Calculated properties

PBEsol predicts that C54 TiGe2 in Fddd has a modulus of rigidity (G) of 94 GPa and a modulus of elasticity of 225 GPa.
r2SCAN+rVV10 gives Mg2BiN in R-3m a cell volume per atom of 17.4 A^3/atom.
r2SCAN+DMFT at 600 K, paramagnetic gives monoclinic CuMnO2 a maximum DMFT instantaneous local moment √⟨m_z²⟩ of 3.96 μ_B, a largest long-lived local moment of the paramagnet along a single axis from dynamical mean-field theory of 3.90 μ_B and a DMFT band gap in the paramagnetic phase of 1.62 eV.
the RPA on formation and cohesion (on r2SCAN's orbitals) predicts that CaSbS2Br in C2/m has a cohesive energy E_coh from ACFDT-RPA of 3.51 eV atom⁻¹ and a RPA-calculated E_form of -1.32 eV atom⁻¹.